Relaxed structures from a DFT study of the aqueous cleavage of the Zr-O bond of Zr(OH)3-OZr(OH)3 (a cluster model of ZrO2) by H3PO4; 6 further explicit waters

They can include metastable forms and fragments. Learned potentials proposed many of the starting structures.

An intermediate (21 H, 17 O, 1 P and 2 Zr atoms, singlet), relaxed in B3LYP-D4 in a continuum of water:
41
pbc="F F F"
O 1.747 0.723 2.445
Zr -0.084 1.916 1.998
O 1.302 3.205 1.223
O -0.949 2.948 3.451
O -1.085 1.927 0.348
Zr -0.713 1.053 -1.43
O -1.095 2.576 -2.666
O -2.513 0.045 -1.594
O 1.457 1.846 -1.122
O 1.903 -2.259 0.141
P 0.816 -2.039 -0.899
O -0.259 -3.203 -0.66
O 1.296 -2.061 -2.341
O 0.063 -0.708 -0.624
O -2.999 -0.849 0.965
O -0.994 -0.076 2.51
O 0.246 0.104 -3.282
O 1.046 -1.844 2.63
O -2.447 -2.62 -2.048
O 3.134 0.142 0.235
H 2.368 0.647 1.666
H 2.154 3.381 1.649
H -1.689 3.568 3.379
H -0.921 2.799 -3.589
H -3.279 0.473 -2.003
H 1.474 2.504 -0.375
H 2.812 -0.801 0.193
H -1.095 -3.051 -1.196
H 2.097 1.16 -0.809
H -3.847 -0.489 1.266
H -2.885 -0.508 0.041
H -0.39 -0.856 2.592
H -1.765 -0.358 1.931
H 0.739 -0.752 -3.048
H 0.812 0.63 -3.867
H 1.267 -2.56 3.243
H 1.379 -2.107 1.723
H -2.307 -2.767 -2.995
H -2.494 -1.632 -1.941
H 4.099 0.113 0.151
H 1.596 -0.223 2.711

An intermediate (21 H, 17 O, 1 P and 2 Zr atoms, singlet), relaxed in B3LYP-D4 in a continuum of water:
41
pbc="F F F"
O 0.762 0.734 3.452
Zr -0.292 1.574 1.56
O 1.834 1.144 0.749
O -2.182 1.494 2.333
O -0.734 1.817 -0.345
Zr -0.468 0.894 -2.077
O 1.615 0.787 -1.929
O -2.708 0.526 -1.975
O -0.544 2.388 -3.395
O 2.102 -1.77 -1.492
P 0.6 -2.336 -1.646
O 0.456 -3.457 -0.648
O 0.339 -2.703 -3.096
O -0.304 -1.103 -1.276
O -3.801 0.454 0.42
O -0.548 -0.653 1.315
O -0.695 -0.459 -3.949
O 0.209 3.395 2.161
O 2.69 -0.826 2.429
O 0.985 -2.824 1.874
H 1.54 0.145 3.257
H 2.313 0.407 1.194
H -2.584 2.221 2.832
H 2.179 1.379 -2.447
H -3.088 -0.203 -2.488
H 2.118 -0.792 -1.709
H 1.865 0.99 -0.235
H 0.815 -3.139 0.937
H -0.456 2.456 -4.354
H -3.136 0.503 -1.062
H -4.65 0.92 0.452
H -0.52 -0.888 0.343
H -0.026 -1.37 1.75
H -0.344 -0.14 -4.793
H -0.304 -1.376 -3.779
H -3.245 0.863 1.138
H 0.626 3.841 2.909
H 2.207 -1.67 2.242
H 3.556 -1.065 2.791
H 0.755 -3.556 2.464
H 1.066 1.394 4.095

An intermediate (21 H, 17 O, 1 P and 2 Zr atoms, singlet), relaxed in B3LYP-D4 in a continuum of water:
41
pbc="F F F"
O 3.107 -1.407 0.749
Zr -0.502 -0.583 2.048
O -1.631 -0.838 3.666
O 1.004 -1.834 2.497
O 0.137 -0.001 0.087
Zr -0.137 1.573 -1.384
O -0.359 3.158 -2.507
O -0.298 2.775 0.522
O 2.064 2.1 -0.98
O 0.563 0.194 -2.719
P 1.086 -1.296 -2.828
O -0.203 -2.123 -3.33
O 1.445 -1.771 -1.427
O 2.136 -1.438 -3.885
O 2.87 1.276 1.362
O -2.427 0.359 1.247
O -2.127 1.001 -1.297
O -1.424 -2.348 0.898
O -2.225 -1.687 -1.567
O 0.329 1.253 2.543
H 2.412 -1.647 1.408
H -2.505 -0.599 4
H 0.97 -2.718 2.888
H -0.454 4.022 -2.921
H 2.643 -1.515 -0.113
H 2.419 1.803 -0.077
H -0.865 -3.137 0.828
H -0.977 -2.026 -2.712
H -1.749 -2.148 -0.027
H 3.019 0.318 1.157
H 0.12 3.65 0.548
H -3.285 -0.036 1.463
H -3.106 -1.996 -1.828
H -2.832 1.515 -1.719
H -2.278 -0.693 -1.53
H -0.043 2.286 1.372
H 0.619 -0.75 -0.368
H -2.439 0.612 0.277
H 2.699 1.788 -1.644
H 2.023 1.288 1.867
H 0.204 1.617 3.432

The products' complex (21 H, 17 O, 1 P and 2 Zr atoms, singlet), relaxed in B3LYP-D4 in a continuum of water:
41
pbc="F F F"
O -0.659 -1.713 0.971
Zr -2.395 -1.333 -0.043
O -3.602 -2.665 0.745
O -1.738 0.663 -0.71
O -3.062 0.068 1.65
Zr 2.056 0.987 -1.082
O 3.331 0.082 -2.334
O 2.574 2.874 -1.55
O 0.331 0.861 -2.222
O 0.863 2.574 2.891
P 0.192 1.62 1.936
O 0.243 0.174 2.632
O -1.264 1.944 1.598
O 0.985 1.488 0.61
O 3.526 2.365 2.605
O -1.849 -2.158 -1.8
O 1.594 -1.178 -0.426
O 0.725 -2.664 -2.498
O -4.316 -0.552 -1.092
O 3.717 0.789 0.49
H -0.538 -2.563 1.421
H -4.415 -2.771 1.255
H -1.55 1.298 0.035
H 3.78 -0.771 -2.388
H 2.256 3.693 -1.145
H -0.937 0.716 -1.347
H 3.679 1.376 1.306
H -0.123 -0.551 2.048
H 0.293 0.225 -2.951
H 3.88 1.959 3.41
H 2.545 2.463 2.768
H -2.461 -2.401 -2.51
H -3.235 -0.35 2.508
H 1.4 -1.747 -1.219
H 0.8 -1.32 0.152
H -0.233 -2.483 -2.305
H -2.409 0.822 1.806
H -5.177 -0.733 -0.68
H -4.34 0.376 -1.378
H 4.638 0.77 0.19
H 0.898 -2.234 -3.349

The reactants' complex (21 H, 17 O, 1 P and 2 Zr atoms, singlet), relaxed in B3LYP-D4 in a continuum of water:
41
pbc="F F F"
O 1.261 -0.42 2.253
Zr -0.816 0.552 2.008
O 0.207 2.309 1.851
O -1.065 0.505 3.976
O -0.55 -0.036 -0.064
Zr 0.435 0.575 -1.878
O 0.606 2.495 -0.696
O -1.634 1.261 -2.447
O 2.226 -0.185 -1.168
O 0.981 -4.703 0.263
P 0.711 -3.348 -0.297
O 0.947 -3.357 -1.872
O 1.824 -2.337 0.279
O -0.663 -2.746 -0.032
O -3.724 1.031 -0.923
O -1.386 -1.646 2.168
O 0.07 -1.149 -2.912
O 3.207 1.004 1.078
O 1.108 1.722 -3.357
O -2.669 1.228 1.497
H 1.374 -1.235 1.713
H 1.008 2.505 2.358
H -1.212 -0.115 4.702
H 1.206 3.204 -0.968
H -2.46 1.167 -1.869
H 2.964 -0.307 -1.783
H -3.303 1.531 2.163
H 0.597 -2.517 -2.328
H 1.996 -1.526 -0.302
H 2.893 0.654 0.204
H -1.788 1.97 -3.088
H -1.14 -2.116 2.979
H -1.102 -2.218 1.382
H -0.658 -1.02 -0.163
H -0.686 -1.268 -3.504
H -4.112 0.146 -0.997
H 2.999 1.951 1.057
H 0.508 2.517 0.311
H 1.205 2.665 -3.539
H -3.363 1.086 0.01
H 1.999 0.173 1.935
